DFT results

* Zn2SSe (Pmc21), (010) surface, 13.7 Å film: HSE06@PBE calculated energy gap 2.64 eV
* fluorite-type NiSi2, Cu-for-Ni substitution (Cu_Ni), substituted fraction x = 1/8: GGA-PBEsol near-Fermi-level density of states (DOS, window half-width ≈ 0.4 eV) 0.304 states/eV per atom